{"formula": "Be₃Mg₃NiO₈", "sg": "C2/m, no. 12", "xc": "WC", "remark": "doubtful: it includes the strain energy of another functional's geometry", "mixing enthalpy with respect to Fm-3m Mg₆NiO₈ and Fm-3m Be₆NiO₈ [meV atom⁻¹]": 108.1}